Task: estimate the Stillinger-Weber (force field) result for ZnHg3TeSe3 in No. 8.
Answer: K0 54 GPa

Q: What does GFN1-xTB (tight binding) give for In5AlP4As2 in P3m1?
A: The K0 is 64 GPa.

Task: estimate the PBEsol result for CuInGe2O6 in No. 146.
Answer: K0 169 GPa

Task: estimate the PBEsol result for BaSr2Pb3S6 in No. 12.
Answer: K0 55 GPa

Task: estimate the PBEsol result for ScInAl2O6 in No. 164.
Answer: K0 202 GPa

Task: estimate the PBEsol result for NaFeO6I in P312.
Answer: K0 61 GPa

Q: What does MACE-MPA-0 (machine-learned potential) give for Bi2In2SO5 in No. 1?
A: The K0 is 80 GPa.

Q: What does PET-OMAD-S (machine-learned potential) give for Ti2V3C4 in No. 12?
A: The K0 is 226 GPa.

Task: estimate the PET-OMat-S (machine-learned potential) result for Ga2AlAsSb2 in No. 156.
Answer: K0 49 GPa

Q: What does PBEsol give for LuBO3 (lutetium borate) in No. 59?
A: The K0 is 144 GPa.

Task: estimate the PET-OMAD-S (machine-learned potential) result for TiPdPb in No. 216.
Answer: K0 111 GPa

Task: estimate the PET-OMat-S (machine-learned potential) result for Ti3Zn2Ga in No. 123.
Answer: K0 107 GPa